Simulation summary

compound  space group  functional  Cu3Ag3Sn2–Ag3Pd3Sn2 mixing energy (Pmm2 endmembers as reference) [meV/atom]
monoclinic Sn2PdAg3Cu2  Pm, monoclinic  SevenNet-0 (machine-learned potential)  -14.20